PtNiCuAl3 (P4mm, tetragonal)
functional: PET-OMat-S (machine-learned potential)
lowest zone-center optical phonon frequency (negative if imaginary): 83.22 cm⁻¹

ZnRh2NiC (P4/mmm, tetragonal)
functional: r2SCAN
lowest zone-center optical phonon frequency (negative if imaginary): 55.88 cm⁻¹

LiCuGa2Se2S2 (C2, monoclinic), (010) in-plane biaxial strain of -1.2%
functional: PET-OMat-S+D3(BJ) (machine-learned potential)
lowest zone-center optical phonon frequency (negative if imaginary): 66.51 cm⁻¹

NaIr2 (Fd-3m)
functional: PBEsol
lowest zone-center optical phonon frequency (negative if imaginary): -70.75 cm⁻¹

PdGa2 (Fm-3m, cubic)
functional: r2SCAN
lowest zone-center optical phonon frequency (negative if imaginary): 155.9 cm⁻¹

Hf2Mn3Ga (R-3m, rhombohedral), (0001) in-plane biaxial strain of +1%
functional: HISS
lowest zone-center optical phonon frequency (negative if imaginary): 103.6 cm⁻¹

CrB-type NiB, shear strain of +4.5% between the [010] and [100] directions
functional: HSE03
lowest zone-center optical phonon frequency (negative if imaginary): 202.2 cm⁻¹

Nb3Au2 (I4/mmm, tetragonal), (001) in-plane biaxial strain of -2.4%
functional: MACE-MPA-0 (machine-learned potential)
lowest zone-center optical phonon frequency (negative if imaginary): 90.86 cm⁻¹

Zr2Ru3In (P4/mmm, tetragonal)
functional: PET-MAD-S 1.6 (machine-learned potential)
lowest zone-center optical phonon frequency (negative if imaginary): 85.27 cm⁻¹

MgTaI4 (R-3m, rhombohedral)
functional: rVV10
lowest zone-center optical phonon frequency (negative if imaginary): 18.45 cm⁻¹

Hf3ZrO8 (P-43m, cubic)
functional: PBEsol
remark: doubtful: two programs disagree under PBEsol
lowest zone-center optical phonon frequency (negative if imaginary): -122.6 cm⁻¹

Ba2TcH7 (Cm, monoclinic), shear strain of +6.75% between the [001] and [010] directions
functional: HSE06
remark: doubtful: the cell may not be fully relaxed
lowest zone-center optical phonon frequency (negative if imaginary): 56.76 cm⁻¹

AgAlSeTe (I2_12_12_1, orthorhombic)
functional: PET-MAD-S 1.6 (machine-learned potential)
lowest zone-center optical phonon frequency (negative if imaginary): 29.19 cm⁻¹

Sr2ZnO2I2 (C2/m, monoclinic)
functional: PET-MAD-S 1.6 (machine-learned potential)
lowest zone-center optical phonon frequency (negative if imaginary): 54.63 cm⁻¹
isotropic average of the lattice thermal conductivity tensor at room temperature: 1.761 W/mK
direction-averaged lattice contribution to the thermal conductivity at room temperature with every element isotopically pure: 1.766 W/mK

TiNbGeC (P-6m2, hexagonal)
functional: PBEsol
lowest zone-center optical phonon frequency (negative if imaginary): 95.84 cm⁻¹
phonon contribution to the basal-plane electrical resistivity at room temperature: 23.69 μΩ cm
ρ_c (phonon-limited, 300 K): 47.23 μΩ cm
electron-phonon coupling strength λ: 0.598
average distance an electron travels between collisions at room temperature: 4.405 nm

Mg3HgS4 (P-43m, cubic), (110)-plane biaxial strain: +3%, cell clamped out of plane
functional: PBEsol+D4
lowest zone-center optical phonon frequency (negative if imaginary): 57.80 cm⁻¹
mean clamped-ion dielectric constant: 5.180
direction-averaged n(0): 2.276